Compound & Space group & Case & Functional & Remark & Net moment [μB/atom] \\
\hline
Mo$_{5}$Fe & C2/m & - & r2SCAN meta-GGA & - & 0.47 \\
TaCo$_{6}$Ti$_{5}$ & Cmmm & pressurized to 10 GPa & mTASK & doubtful & 0.53 \\
Eu$_{2}$H$_{3}$I & P$\bar{3}$m1 & - & PBEsol+SOC & - & 2.32 \\
MnFe$_{6}$Ge & P$\bar{6}$m2 & under uniaxial strain of +1.2% in the [11$\bar{2}$0] direction & DFT (PBEsol) & doubtful & 0.75 \\
V$_{5}$Ge$_{3}$ & P6$_{3}$/mcm & - & DFT (PBEsol) & - & 0.10 \\
Co$_{3}$Zn$_{2}$B$_{2}$ & Cmmm & spin-polarized, FM & r2SCAN meta-GGA & - & 0.43 \\
FeGaSi & C2/m & - & AM05 & - & 0.10 \\
TaNbRuCo3 & R3m & - & DFT-LDA & doubtful & 0.00 \\